With DFT (r2SCAN), we obtain for RbNaZn₃O₄ (Cm, monoclinic) an E_form of -1.6 eV per atom. Calculations on Mg₄Au₃Ga (R3̄m, rhombohedral) with hybrid DFT (HSE06) (remark: doubtful: it includes the strain energy of another functional's geometry) yield an E_form of -0.5 eV per atom.